Calculated properties

When a surface Ta atom (bonded to 5 N, and to N of the adsorbate; 0.6 Å below the adsorbate-free surface's top heavy atom) beside intact adsorbed SiMe3(NMe2) on bare cubic TaN(100), distorted (coverage 0.65 per nm²) is calculated with RPBE ΔSCF on r2SCAN+rVV10 geometries (remark: its lab check passed, but had no case like this; the thin slab distorts; the surface is metastable, as it has a lower form; the slab is probably too thin, so it may be 0.4 eV off; its calibration, in a metal, may not carry over; at best metastable, as a reacted form is lower), the Ta 4f7/2 core-level binding energy (CLBE, Fermi-level reference, aligned to one measured peak) is 23.89 eV.